Calculated properties

At the PBEsol+D3 level, the (100) surface plane of Cd2OSe (Pnma) (9.0-Å-thick slab) (remark: doubtful: it includes the strain energy of another functional's geometry) shows a surface energy of 0.7 J/m2.
According to DFT-PBEsol, YScO3 (Pmn21) has a shear modulus (Hill average) of 64.27 GPa, a Young's modulus (Hill average) of 169.9 GPa, an energy of mixing from Sc2O3 and Y2O3 in the Pnma structure of 33.20 meV/atom, a Poisson's ratio (Hill average) of 0.322, a longitudinal speed of sound in a polycrystal of 6.800 km/s and a transverse speed of sound in a polycrystal of 3.488 km/s.
According to DFT-r2SCAN, the (110) surface plane of MgRhCoSi (F-43m) (4.1-Å-thick slab) has a density of states within about 0.2 eV of the Fermi level of 0.800 states/eV per atom.
At the DFT-r2SCAN level, a neutral missing Mg atom (V(Mg)) in Mg2Pt5Cu (I4/mmm) (32-atom host supercell) shows a mean outward shift of the defect site's first shell of neighbours of -0.043 Å and a largest shift of a host atom of 0.073 Å.
According to PET-OMat-S (machine-learned potential), a neutral missing Mo atom (V(Mo)) (site 2 of 4) in NbMo15 (Pm-3m) (molybdenum-rich, 32 atoms/cell) has a formation energy of 3.1 eV.
At the DFT-PBEsol level, the (001) surface of MgCd4O5 (I4/m) (4.6 Å film) shows an electron affinity of 4.5 eV.
At the OFR2 level, an isolated sheet of TaMoSe4 (Pmma) (4L) shows a work function of 5.5 eV.
According to DFT-r2SCAN, Ba3ScAlBi4 (Cm) has a density of 6.358 g/cm³, a mean distance to the nearest neighbour of 3.023 Å, a lattice constant a of 16.00 Å, a lattice constant b of 4.787 Å, a lattice constant c of 10.71 Å and a β of the conventional cell of 122.8 °.